Calculated properties

formula; system; method; partial charge of the reacting Ti atom at the transition state from Bader analysis [e]; partial charge of the reacting C atom at the transition state from Bader analysis [e]; partial charge of the reacting H atom at the transition state from Bader analysis [e]
pristine (100) surface of TiN; "reaction AlHMe2 → C2H6Al* + H* (by C-H scission, on the surface's metal atoms; AlHMe2 = hydridodimethylaluminium) at a full inhibitor layer of aniline (bound by aniline → C6H6N* + ½ H2; 4.5 per nm²), less one molecule per cell,, lateral cell area: 1.78 nm²"; r2SCAN+rVV10; 1.90; -1.06; -0.23